Crystal  System  Functional  Remark  Result
hydroxylated low-quartz SiO2(0001) with 9.7 geminal Si-OH per nm²  etch step (*O)SiF3 + HF(g) + H2O(g) → *OH + H2O(g) + SiF4(g) (HF breaking the last Si-O back bond, with H2O as the proton's relay; once the site has reacted with 1 HF), lateral cell area of 1.44 nm²  ωB97M-V//r2SCAN+rVV10  r2SCAN+rVV10 missed its lab check on barriers; a higher saddle may lie on the way  activation energy from an intermediate 1.09 eV; TS energy relative to separated reactants -0.05 eV; barrier for the reverse step, starting from an intermediate 1.06 eV; overall activation barrier including product desorption (maximum energy increase from any state to a subsequent one) 1.09 eV
Cl-terminated Si(100)-(2×1), one Cl per dimer atom  etch step (*Si)GeCl3 + *Si-Cl → *Si-*Si + GeCl4(g), where the two that stay were already bonded before the step (GeCl4 leaving, with a neighbour's Cl; once the site has reacted with 2 Cl2; Ge in place of the reacting Si atom), lateral cell area of 1.18 nm²  HSE06-D3(BJ)//r2SCAN+rVV10  r2SCAN+rVV10 missed its lab check on barriers; includes the strain of a crowded layer  activation energy from an intermediate 0.48 eV; barrier for the reverse step, starting from an intermediate 0.36 eV; overall activation barrier including product desorption (maximum energy increase from any state to a subsequent one) 0.48 eV